Computed values

At the PBE level, monoclinic PtCoSi₂ [P2₁/m] (on the lattice of PtPdSi2) shows a mean distance to the nearest neighbour of 2.387 Å and a mean distance from the Co site to its 10 nearest neighbours of 2.646 Å.
At the PBEsol level, monoclinic Sc₄Ir₇Co [C2/m] (+2.4% uniaxial strain along [001], other dimensions held) shows a mean distance to the nearest neighbour of 2.669 Å, a shortest distance from Sc to its first shell of neighbours of 2.945 Å and a longest distance from Sc to its first shell of neighbours of 3.214 Å.